{"formula": "Mg2Bi2AsP", "sg": "No. 5", "xc": "WC", "remark": "doubtful: it includes the strain energy of another functional's geometry", "mixing energy relative to Mg2AsP3 and Mg2Bi3As in the C2 structure [meV atom⁻¹]": 20.96}
{"formula": "Mg2BiAsP2", "sg": "No. 1", "xc": "HSE", "remark": "doubtful: the cell and its end members may not have kept one structure", "mixing energy relative to Mg2AsP3 and Mg2Bi3As in the C2 structure [meV atom⁻¹]": 28.61}